{"compound": "wurtzite CoO(0001) with 5.7 bridging OH per nm² (a model of cobalt's native oxide) versus methylated amorphous SiO2 (a model of SiOCH), with 2.8 Si-CH3 and 1.4 OH per nm²", "system": "initial uptake of tricarbonyl(2,3-dimethylbutadiene)ruthenium with no inhibitor, precursor at 10 Pa", "method": "transition-state theory on HSE06-D3(BJ)//r2SCAN+rVV10 (no better than guessing on published processes)", "remark": "r2SCAN+rVV10 missed its lab check on sticking probabilities; first steps on ideal surfaces, not a film's selectivity; one patch of a glass that a learned potential made; the limits are for a further step that takes 1 s or no time; the slab may have a lower form; this approach missed its lab check on selectivity; uptake on SiOCH may be too low; uptake on oxidised Co may be too low", "lower limit of log10 of the uptake rate on oxidised Co over that on SiOCH (150 °C)": -4.5, "lower limit of log10 of the uptake rate on oxidised Co over that on SiOCH (250 °C)": -3.7, "lower limit of log10 of the uptake rate on oxidised Co over that on SiOCH (350 °C)": -3.0, "upper limit of log10 of the uptake rate on oxidised Co over that on SiOCH (150 °C)": 3.3, "upper limit of log10 of the uptake rate on oxidised Co over that on SiOCH (250 °C)": 4.8, "upper limit of log10 of the uptake rate on oxidised Co over that on SiOCH (350 °C)": 5.2}